compound & symmetry & system & method & remark & result & experiment \\
\hline
NaCl-type lithium iodide (110) & - & 8.5 Å film & HSE06@PBE & - & IP 6.63 eV & LiI (Fm-3m): ionisation energy 7.3 eV (photoemission threshold) \\
A15 SnZr$_{3}$ & Pm$\bar{3}$n & Y substitutional on Zr, 1 in 24 & MACE-MPA-0 (machine-learned potential) & - & substitutional energy 0.42 eV & - \\
orthorhombic nickel germanide (001) & Pnma & 11.5 Å film & DFT (LDA) & - & DOS near E$_{F}$ (about ±0.2 eV) 0.456 states/eV per atom & - \\
B3 zinc oxide & - & - & DFT (PBEsol) & - & aggregate compressional wave velocity V$_{P}$ 5.876 km s⁻¹; transverse acoustic velocity v$_{T}$ in polycrystalline form 2.610 km s⁻¹; θ$_{D}$ from elastic constants 384.6 K & ZnO (P63mc): Debye temperature 416 K; ZnO (hexagonal, point group 6mm, P63mc): longitudinal speed of sound 6400 m/s (single crystal, extensional mode); ZnO (wurtzite, P63mc): transverse speed of sound 2.945 km/s \\
rhombohedral C$_{2}$NbTa & R$\bar{3}$m & neutral antisite Nb on the Ta sublattice, 28-atom cell, from the pure elements & DFT (PBEsol) & doubtful: it includes the strain energy of another functional's geometry & defect formation energy 0.12 eV & - \\
beta-molybdenum diboride & R$\bar{3}$m & Re substitutional on Mo, 12.5% Re & DFT (PBE) & - & DOS near E$_{F}$ (about ±0.4 eV) 0.275 states/eV per atom & - \\
Sn5SSe4 & R-3m & (11-20) surface, 6.3 Å film & DFT (PBEsol) & - & work function Φ 4.19 eV & - \\
Sb2Se2Te & R3m & - & PET-OMat-S+D3(BJ) (machine-learned potential) & - & ΔH$_{f}$ -0.24 eV atom⁻¹ & - \\
rhombohedral N$_{5}$Ti$_{3}$Zr$_{2}$ & R$\bar{3}$m & - & DFT (r2SCAN) & - & unit cell dimension a 3.099 angstrom; unit-cell edge length c 37.94 angstrom & - \\
orthorhombic Cd$_{5}$S$_{4}$Se (100) & Imm2 & 8.3 Å film & Stillinger-Weber (force field) & - & surface formation energy 0.89 J/m^2 & - \\
CuCdHfSnO6 & R3 & - & DFT (PBE) & doubtful: a missing or small moment may come from starting with too little spin, or none & magnetization M 0.00 μ_B/atom & - \\
ZnTe & F-43m & - & DFT (r2SCAN) & - & bulk modulus K 50 GPa & bulk modulus 51 GPa (zincblende) \\
orthorhombic tungsten diphosphide (WP$_{2}$) & Cmc2$_{1}$ & - & WC & - & DOS near E$_{F}$ (about ±0.4 eV) 0.187 states/eV per atom & - \\
tetragonal MgS$_{2}$Sn & P4/mmm & - & DFT (PBE) & - & theoretical band gap E$_{g}$ 0.00 eV & - \\
hexagonal BrSbSn$_{2}$ (11$\bar{2}$0) & P$\bar{6}$m2 & 8.5 Å film & DFT (PBEsol) & - & surface formation energy 0.37 J/m^2 & - \\
HfSTe & P3m1 & sheet, 5 layers & PBE+D3(BJ) & - & DOS near E$_{F}$ (about ±0.2 eV) 0.225 states/eV per atom & - \\